Simulation summary

With PBE, we obtain for HfSi6C7 (R3m) a calculated density of 4.547 g/cm^3, an average nearest-neighbor distance ⟨d_NN⟩ of 1.917 angstrom, a length of lattice vector a of 3.149 angstrom, a unit cell dimension c of 54.98 angstrom and a Hf-site bond length averaged over the 4 nearest neighbours of 2.112 angstrom.
Calculations on Sb4Ga3P5As2 (R3m) with PBEsol yield a calculated density of 4.536 g/cm^3, an average nearest-neighbor distance ⟨d_NN⟩ of 2.499 angstrom, a length of lattice vector a of 3.844 angstrom, a unit cell dimension c of 85.91 angstrom and a Sb-site bond length averaged over the 4 nearest neighbours of 2.793 angstrom.
When unstrained GaSb (cubic, F-43m) is measured, the density is 5.613 g/cm³ (298 K). Calculations on gallium antimonide (uniaxial strain ε = +3% along [001]) with PBEsol yield a calculated density of 5.503 g/cm^3, an average nearest-neighbor distance ⟨d_NN⟩ of 2.658 angstrom, a minimum first-shell distance around Sb of 2.658 angstrom, a first-shell Sb bond distance (max.) of 2.658 angstrom and an average strain perpendicular to the loading direction of -0.859 %.
With PBEsol, we obtain for ordered Sn₀.₄Si₀.₆C (R3m, no. 160) a calculated density of 4.905 g/cm^3, an average nearest-neighbor distance ⟨d_NN⟩ of 1.836 angstrom, a length of lattice vector a of 3.261 angstrom, a unit cell dimension c of 42.08 angstrom and a d_avg (Sn site to first-shell neighbours) of 2.122 angstrom.
Calculations on ZrTa₇Si₈ (Pmmm, no. 47) with PBEsol yield a calculated density of 10.48 g/cm^3, an average nearest-neighbor distance ⟨d_NN⟩ of 2.586 angstrom, a length of lattice vector a of 4.645 angstrom, a lattice constant b of 7.185 angstrom, a unit cell dimension c of 7.514 angstrom and a Ta-site bond length averaged over the 12 nearest neighbours of 2.838 angstrom.
Measurements on CaHBr (PbClF type, P4/nmm) find a density of 3.38 g/cm³ (298 K). Calculations on calcium hydride bromide (P6₃/mmc, no. 194) with PBE yield a calculated density of 3.437 g/cm^3, an average nearest-neighbor distance ⟨d_NN⟩ of 2.560 angstrom, a length of lattice vector a of 3.921 angstrom, a unit cell dimension c of 8.781 angstrom and a Br-site bond length averaged over the 12 nearest neighbours of 3.153 angstrom.
Calculations on Pd₃Al (Pm3̄m, no. 221) with PBEsol yield a calculated density of 10.08 g/cm^3, an average nearest-neighbor distance ⟨d_NN⟩ of 2.722 angstrom, a length of lattice vector a of 3.849 angstrom and a Pd-site bond length averaged over the 12 nearest neighbours of 2.722 angstrom.
With r2SCAN, we obtain for Hf₃NbO₈ (Pm3̄m, no. 221) (+1.5% (001) biaxial strain) a calculated density of 9.693 g/cm^3, an average nearest-neighbor distance ⟨d_NN⟩ of 2.189 angstrom, a minimum first-shell distance around Hf of 2.191 angstrom, a first-shell Hf bond distance (max.) of 2.193 angstrom and a strain along the (001) plane normal of -0.643 %.
Calculations on LaGd₃S₆ (P3m1, no. 156) with PBE yield a calculated density of 5.367 g/cm^3, an average nearest-neighbor distance ⟨d_NN⟩ of 2.793 angstrom, a length of lattice vector a of 4.486 angstrom, a unit cell dimension c of 14.25 angstrom and a d_avg (S site to first-shell neighbours) of 3.026 angstrom.
Calculations on ScGaO₃ (R3c, no. 161) with PBEsol yield a calculated density of 5.104 g/cm^3, an average nearest-neighbor distance ⟨d_NN⟩ of 1.960 angstrom, a length of lattice vector a of 5.167 angstrom, a unit cell dimension c of 13.74 angstrom and a Sc-site bond length averaged over the 6 nearest neighbours of 2.109 angstrom.
With PBE, we obtain for Ta2Se5 (P2/m) a calculated density of 6.239 g/cm^3, an average nearest-neighbor distance ⟨d_NN⟩ of 2.517 angstrom, a length of lattice vector a of 5.166 angstrom, a lattice constant b of 5.007 angstrom, a unit cell dimension c of 8.204 angstrom and a β angle of the conventional unit cell of 108.3 °.
Calculations on WNbS₂Te₂ (P3m1, no. 156) with rVV10 yield a calculated density of 7.085 g/cm^3, an average nearest-neighbor distance ⟨d_NN⟩ of 2.587 angstrom, a length of lattice vector a of 3.479 angstrom, a unit cell dimension c of 13.33 angstrom and a Nb-site bond length averaged over the 6 nearest neighbours of 2.657 angstrom.
With PBE, we obtain for Cd₂HfZrO₆ (I4/m, no. 87) a calculated density of 7.428 g/cm^3, an average nearest-neighbor distance ⟨d_NN⟩ of 2.143 angstrom, a length of lattice vector a of 5.699 angstrom, a unit cell dimension c of 8.129 angstrom and a Zr-site bond length averaged over the 6 nearest neighbours of 2.098 angstrom.
With r2SCAN, we obtain for Sr₃Tc₂O₈ (R3̄m, no. 166) a calculated density of 5.014 g/cm^3, an average nearest-neighbor distance ⟨d_NN⟩ of 1.966 angstrom, a length of lattice vector a of 5.735 angstrom, a unit cell dimension c of 20.46 angstrom and a Tc-site bond length averaged over the 4 nearest neighbours of 1.817 angstrom.
Calculations on ordered Ge₀.₅Si₀.₅O₂ (P321, no. 150) (P321 configuration, 62% heteroatomic pairs) with r2SCAN yield a calculated density of 2.742 g/cm^3, an average nearest-neighbor distance ⟨d_NN⟩ of 1.645 angstrom, a length of lattice vector a of 5.092 angstrom and a unit cell dimension c of 17.77 angstrom.
With rev-vdW-DF2, we obtain for W₂Nb₂SeTe₇ (Pm, no. 6) a calculated density of 8.314 g/cm^3, an average nearest-neighbor distance ⟨d_NN⟩ of 2.728 angstrom, a length of lattice vector a of 6.491 angstrom, a lattice constant b of 3.515 angstrom, a unit cell dimension c of 13.38 angstrom and a β angle of the conventional unit cell of 93.20 °.
Calculations on CsInMoWO8 (P3m1) with PBE yield a calculated density of 4.206 g/cm^3, an average nearest-neighbor distance ⟨d_NN⟩ of 1.940 angstrom, a length of lattice vector a of 5.945 angstrom, a unit cell dimension c of 8.457 angstrom and an In-site bond length averaged over the 6 nearest neighbours of 2.157 angstrom.
With PBE, we obtain for Co₂Cu (P3̄m1, no. 164) a calculated density of 8.923 g/cm^3, an average nearest-neighbor distance ⟨d_NN⟩ of 2.449 angstrom, a length of lattice vector a of 2.505 angstrom, a unit cell dimension c of 6.214 angstrom and a Co-site bond length averaged over the 12 nearest neighbours of 2.502 angstrom.
As measured, AlAs (zincblende, F-43m) has a density of 3.7 g/cm³ (298 K). Calculations on NiAs-type aluminum arsenide with r2SCAN yield a calculated density of 4.679 g/cm^3, an average nearest-neighbor distance ⟨d_NN⟩ of 2.625 angstrom, a length of lattice vector a of 3.750 angstrom, a unit cell dimension c of 5.940 angstrom and a shortest Al nearest-neighbor distance of 2.625 angstrom.
With PBEsol, we obtain for Li8TiO6 (P63cm) a calculated density of 2.330 g/cm^3, an average nearest-neighbor distance ⟨d_NN⟩ of 1.900 angstrom, a length of lattice vector a of 5.524 angstrom, a unit cell dimension c of 10.75 angstrom and a Ti-site bond length averaged over the 4 nearest neighbours of 1.816 angstrom.
With PBEsol, we obtain for Li₂NiCuO₄ (P2/m, no. 10) a calculated density of 4.882 g/cm^3, an average nearest-neighbor distance ⟨d_NN⟩ of 1.912 angstrom, a length of lattice vector a of 4.976 angstrom, a lattice constant b of 2.770 angstrom, a unit cell dimension c of 5.029 angstrom and a β angle of the conventional unit cell of 101.0 °.
With rev-vdW-DF2, we obtain for Pb2SSe (R-3m) a calculated density of 7.821 g/cm^3, an average nearest-neighbor distance ⟨d_NN⟩ of 3.013 angstrom, a length of lattice vector a of 4.289 angstrom, a unit cell dimension c of 21.01 angstrom and a shortest Pb nearest-neighbor distance of 2.994 angstrom.
With PBEsol, we obtain for Rb₄PCl (P6̄m2, no. 187) a calculated density of 3.239 g/cm^3, an average nearest-neighbor distance ⟨d_NN⟩ of 3.334 angstrom, a length of lattice vector a of 5.684 angstrom, a unit cell dimension c of 7.482 angstrom and a d_avg (Rb site to first-shell neighbours) of 3.687 angstrom.
With PBE, we obtain for palladium monogermanide (F4̄3m, no. 216) a calculated density of 6.655 g/cm^3, an average nearest-neighbor distance ⟨d_NN⟩ of 2.439 angstrom, a length of lattice vector a of 5.633 angstrom and a shortest Pd nearest-neighbor distance of 2.439 angstrom.